Calculated properties

## alpha-quartz SiO2, O vacancy defect, charge +1, spin 1/2, about C1 symmetry, nucleus: O with 2 Si at 1.61 Å, 4.2 Å from the atom with the most spin, mean of 2 alike
r²SCAN on HSE06 geometries results
remark: this charge is never the stable one
¹⁷O NQCC: -5.13 MHz
Voronoi atomic spin population ρ: 0.002 electrons

## monoclinic HfO2, defect pair of F in an interstitial position and an Al dopant on a Hf site, charge -1, spin 1/2, about C1 symmetry, nucleus: O with 1 O at 2.07 Å and 3 Hf at 2.08 to 2.16 Å, 2.07 Å from the atom with the most spin
r²SCAN on HSE06 geometries results
remark: this charge is never the stable one
¹⁷O NQCC: -3.97 MHz
Voronoi atomic spin population ρ: 0.356 electrons